First-principles data

## orthorhombic SiS2
HSE06@PBE results
theoretical band gap: 3.71 eV

## TiSi [Cmmm], -1% (001) biaxial strain
WC results
theoretical band gap: 0.00 eV
experiment: unstrained TiSi (Pnma): band gap = 0 eV (metallic, no gap)